{"compound": "Mo((CH3)3CN)2(N(CH3)2)2 adsorbed on Mo/Si-terminated tetragonal MoSi2(110)", "method": "rev-vdW-DF2", "ΔZPVE on adsorption [eV]": 0.03, "sum of net atomic Bader charges over the adsorbate [e]": -0.72, "ΔΦ (after minus before adsorption) at one adsorbate per 1.61 nm² [eV]": -0.73, "highest harmonic wavenumber of the adsorbate [cm-1]": 3075}
{"compound": "AlN", "space_group": "P63mc", "system": "ordered alloy formed by replacing 1 out of every 8 N atoms with Si, wurtzite phase, neutral Al8N7Si cell with P3m1 symmetry, under uniaxial tensile stress in the [0001] direction", "method": "r²SCAN", "remark": "run without spin, though a magnetic state lies lower at the highest stress", "separation of the aluminum–nitrogen neighbours most extended by the load at 0% applied tensile strain [angstrom]": 1.966, "separation of the aluminum–nitrogen neighbours most extended by the load at 1% applied tensile strain [angstrom]": 1.981, "separation of the aluminum–nitrogen neighbours most extended by the load at 2.5% applied tensile strain [angstrom]": 2.006, "separation of the aluminum–nitrogen neighbours most extended by the load at 5% applied tensile strain [angstrom]": 2.060, "separation of the aluminum–nitrogen neighbours most extended by the load at 7.5% applied tensile strain [angstrom]": 2.136, "separation of the aluminum–nitrogen neighbours most extended by the load at 8.8% applied tensile strain [angstrom]": 2.198}
{"compound": "CHOH on Mo(110) with 5.3 preadsorbed Cl atoms per nm²", "system": "surface cell area 1.12 nm²", "method": "rev-vdW-DF2", "remark": "this method missed its lab check on clean surfaces; an adsorbed state may be short-lived", "change in adsorption energy relative to the clean surface (positive = weaker binding) [eV]": 0.44}
{"compound": "low-density amorphous InGaZnO4 (4.75 g/cm³)", "system": "O atom (bonded to 2 In, 1 Ga and 1 Zn; 2.68 Å from the defect) at an O vacancy (charge 0; the missing O was bonded to 1 In, 1 Ga and 2 Zn; nearest metals Zn at 2.1 Å, Ga at 2.2 Å, In at 2.3 Å, Zn at 2.4 Å and Zn at 3.0 Å)", "method": "r²SCAN", "remark": "such values missed their lab check; a learned potential made the glass", "¹⁷O C_Q [MHz]": 3.58, "quadrupolar asymmetry parameter η_Q": 0.88}